r²SCAN run on LaZnAl (space group Imm2), -2% biaxial strain in the (001) plane finished: distance from Zn to its farthest first-shell neighbor = 2.893 Å, out-of-plane strain ε⊥ for the (001) orientation = 1.841 %
PBEsol run on Mo2RhNi (space group P4/mmm) finished: N(E) within ~0.2 eV of EF = 0.841 states/eV per atom, Fermi velocity averaged over the Fermi surface = 3.588 10⁵ m/s, arithmetic mean of the Voigt and Reuss shear moduli = 125.9 GPa, VRH Young's modulus = 328.2 GPa, C11 = 365.2 GPa, C12 = 256.6 GPa
MACE-MPA-0 (machine-learned potential) run on spinel CdIn2O4 (space group Fd-3m), +2.4% biaxial strain in the (111) plane (remark: without LO-TO splitting) finished: ω_max(Γ) = 548 1/cm
HSE06 run on CdZn6S7 (space group R3m, rhombohedral) finished: volume = 20.7 Å3/atom
HSE06 run on Ir2CoNi (space group C2/m, monoclinic) finished: formation energy per atom = -0.14 eV/atom
PBEsol run on TaMoSi (space group Ima2, orthorhombic) finished: N(E) within ~0.2 eV of EF = 0.787 states/eV per atom, arithmetic mean of the Voigt and Reuss shear moduli = 119.2 GPa, VRH Young's modulus = 306.8 GPa, direction-averaged Drude plasma frequency = 3.818 eV, ρ × λ (directional average) = 11.49 10⁻¹⁶ Ω m², Poisson's ratio νH in the Hill approximation = 0.287
PET-OMat-S (machine-learned potential) run on Sc2Al2BiSb (space group I4mm, tetragonal) finished: formation energy per atom = -0.42 eV/atom
r²SCAN run on Ba3Sr5Sn16 (space group Pm, monoclinic) finished: formation energy per atom = -0.56 eV/atom